Computed values

* MgPd5Cu2 (I4/mmm): r²SCAN Pd 4d electron count per atom (filled states) 9.4, E_F-referenced center of mass of the occupied Pd 4d partial DOS -2.68 eV, Cu 3d electron count per atom (filled states) 9.8, E_F-referenced center of mass of the occupied Cu 3d partial DOS -2.23 eV
* NiAuZn (Cm): r²SCAN Ni 3d electron count per atom (filled states) 9.0, E_F-referenced center of mass of the occupied Ni 3d partial DOS -1.35 eV, Au 5d electron count per atom (filled states) 9.7, E_F-referenced center of mass of the occupied Au 5d partial DOS -5.07 eV, Zn 3d electron count per atom (filled states) 10, E_F-referenced center of mass of the occupied Zn 3d partial DOS -7.53 eV
* La2Zn2Al3 (C2/m): r²SCAN La 5d electron count per atom (filled states) 2.5, E_F-referenced center of mass of the occupied La 5d partial DOS -1.89 eV, La 4f electron count per atom (filled states) 0.1, E_F-referenced center of mass of the occupied La 4f partial DOS -1.30 eV, Zn 3d electron count per atom (filled states) 9.9, E_F-referenced center of mass of the occupied Zn 3d partial DOS -7.34 eV
* La2Ir4AuSb3 (P-4m2): r²SCAN Au 5d electron count per atom (filled states) 9.6, E_F-referenced center of mass of the occupied Au 5d partial DOS -4.87 eV, Sb 5s electron count per atom (filled states) 1.5, E_F-referenced center of mass of the occupied Sb 5s partial DOS -10.63 eV, Sb 5p electron count per atom (filled states) 3.3, E_F-referenced center of mass of the occupied Sb 5p partial DOS -4.45 eV
* C12H16F4O4 (P-1): r2SCAN+rVV10 F 2p electron count per atom (filled states) 5.3, occupied F 2p band centre relative to the VBM -4.74 eV
* BaAgCuS2 (Cmme): r²SCAN Ag 4d electron count per atom (filled states) 9.8, occupied Ag 4d band centre relative to the VBM -3.93 eV, Ba 5p electron count per atom (filled states) 6.0, occupied Ba 5p band centre relative to the VBM -13.37 eV, Cu 3d electron count per atom (filled states) 9.7, occupied Cu 3d band centre relative to the VBM -2.03 eV
* PbSnGeBr6 (P4_2nm): r2SCAN+rVV10 Pb 6s electron count per atom (filled states) 2.0, occupied Pb 6s band centre relative to the VBM -7.39 eV, Pb 6p electron count per atom (filled states) 1.4, Sn 5s electron count per atom (filled states) 1.9, occupied Sn 5s band centre relative to the VBM -5.33 eV, Sn 5p electron count per atom (filled states) 1.4
* BaAgAuSn2 (I-4m2): r²SCAN Sn 5s electron count per atom (filled states) 1.6, E_F-referenced center of mass of the occupied Sn 5s partial DOS -7.35 eV, Sn 5p electron count per atom (filled states) 3.3, E_F-referenced center of mass of the occupied Sn 5p partial DOS -2.55 eV
* ordered Zr0.5Ti0.5Rh (Cmcm): r²SCAN Zr 4d electron count per atom (filled states) 2.9, E_F-referenced center of mass of the occupied Zr 4d partial DOS -2.65 eV, Ti 3d electron count per atom (filled states) 2.7, E_F-referenced center of mass of the occupied Ti 3d partial DOS -2.92 eV, Rh 4d electron count per atom (filled states) 8.3, E_F-referenced center of mass of the occupied Rh 4d partial DOS -3.38 eV
* Na3Ce2AcS6 (C2/m): r2SCAN+rVV10 S 3p electron count per atom (filled states) 4.8, occupied S 3p band centre relative to the VBM -3.06 eV
* MgTiIrGa (F-43m): r²SCAN Ga 4p electron count per atom (filled states) 2.8, E_F-referenced center of mass of the occupied Ga 4p partial DOS -3.45 eV
* CaZn9Al2 (I4_1/amd): r²SCAN Zn 3d electron count per atom (filled states) 10, E_F-referenced center of mass of the occupied Zn 3d partial DOS -8.02 eV, Al 3p electron count per atom (filled states) 3.6, E_F-referenced center of mass of the occupied Al 3p partial DOS -3.97 eV
* FeMoCl6 (P-31c): r2SCAN+U+rVV10 Fe 3d electron count per atom (filled states) 5.8, occupied Fe 3d band centre relative to the VBM -6.31 eV, Mo 4d electron count per atom (filled states) 4.5, occupied Mo 4d band centre relative to the VBM -2.55 eV, Cl 3p electron count per atom (filled states) 5.4, occupied Cl 3p band centre relative to the VBM -2.41 eV
* hafnium tetrachloride (C2/c): r2SCAN+rVV10 Hf 5d electron count per atom (filled states) 2.4, Cl 3p electron count per atom (filled states) 5.3, occupied Cl 3p band centre relative to the VBM -1.68 eV
* LaMoO4 (Cmcm): r2SCAN+U La 5d electron count per atom (filled states) 1.1, occupied La 5d band centre relative to the VBM -4.44 eV, La 4f electron count per atom (filled states) 0.2, occupied La 4f band centre relative to the VBM -3.14 eV, Mo 4d electron count per atom (filled states) 3.5, occupied Mo 4d band centre relative to the VBM -5.03 eV
* Sr2NpHfO6 (C2/m): r2SCAN+U Np 6d electron count per atom (filled states) 1.5, occupied Np 6d band centre relative to the VBM -4.04 eV, Np 5f electron count per atom (filled states) 3.8, occupied Np 5f band centre relative to the VBM -0.87 eV, Hf 5d electron count per atom (filled states) 1.8, occupied Hf 5d band centre relative to the VBM -4.20 eV
* Ga2NpCl6 (P42/mnm): r2SCAN+U Ga 4s electron count per atom (filled states) 1.9, occupied Ga 4s band centre relative to the VBM -2.81 eV, Ga 4p electron count per atom (filled states) 0.8, Np 6d electron count per atom (filled states) 2.1, Np 5f electron count per atom (filled states) 3.8, occupied Np 5f band centre relative to the VBM -1.87 eV
* Cs2Ba2NpO6 (C2/m): r2SCAN+U Cs 5p electron count per atom (filled states) 5.9, occupied Cs 5p band centre relative to the VBM -7.89 eV, Ba 5p electron count per atom (filled states) 5.9, occupied Ba 5p band centre relative to the VBM -10.89 eV, Np 6d electron count per atom (filled states) 1.7, occupied Np 6d band centre relative to the VBM -2.49 eV
* NiInGa2 (Cmcm): r²SCAN Ni 3d electron count per atom (filled states) 8.9, E_F-referenced center of mass of the occupied Ni 3d partial DOS -2.28 eV, In 5s electron count per atom (filled states) 1.1, E_F-referenced center of mass of the occupied In 5s partial DOS -5.28 eV, In 5p electron count per atom (filled states) 1.8, E_F-referenced center of mass of the occupied In 5p partial DOS -4.57 eV
* BaPd8P2 (C2/m): r²SCAN Ba 5p electron count per atom (filled states) 5.9, E_F-referenced center of mass of the occupied Ba 5p partial DOS -13.13 eV, Pd 4d electron count per atom (filled states) 9.3, E_F-referenced center of mass of the occupied Pd 4d partial DOS -2.94 eV, P 3p electron count per atom (filled states) 3.5, E_F-referenced center of mass of the occupied P 3p partial DOS -4.97 eV
* Sn(PO4)(OH) (P-1): r²SCAN Sn 5s electron count per atom (filled states) 0.6, occupied Sn 5s band centre relative to the VBM -7.91 eV, Sn 5p electron count per atom (filled states) 0.9, occupied Sn 5p band centre relative to the VBM -5.22 eV, H 1s electron count per atom (filled states) 0.3, occupied H 1s band centre relative to the VBM -6.09 eV
* C13H6F5N (P-1): r2SCAN+rVV10 C 2p electron count per atom (filled states) 2.6, occupied C 2p band centre relative to the VBM -5.23 eV, H 1s electron count per atom (filled states) 0.7, occupied H 1s band centre relative to the VBM -5.70 eV, N 2p electron count per atom (filled states) 3.6, occupied N 2p band centre relative to the VBM -3.10 eV
* NaBeGaCl4 (P21/m): r²SCAN Ga 4s electron count per atom (filled states) 1.9, occupied Ga 4s band centre relative to the VBM -2.22 eV, Ga 4p electron count per atom (filled states) 0.7, Cl 3p electron count per atom (filled states) 5.5, occupied Cl 3p band centre relative to the VBM -2.09 eV
* ZrMn6Ge5Sb (P-6m2): r²SCAN Zr 4d electron count per atom (filled states) 3.2, E_F-referenced center of mass of the occupied Zr 4d partial DOS -2.59 eV, Mn 3d electron count per atom (filled states) 5.9, E_F-referenced center of mass of the occupied Mn 3d partial DOS -2.35 eV, Ge 4s electron count per atom (filled states) 1.5, E_F-referenced center of mass of the occupied Ge 4s partial DOS -9.18 eV